K3Ta2SbO9 (P-3m1); optB88-vdW; volume: 12.9 Å³ per atom